Simulation summary

When HfCu2Se2S in P21/m, no. 11 is calculated with optB88-vdW (remark: doubtful: it includes the strain energy of another functional's geometry), the enthalpy of mixing ΔH_mix from the P21/m end members Cu2HfS3 and Cu2HfSe3 is -11.42 meV atom⁻¹.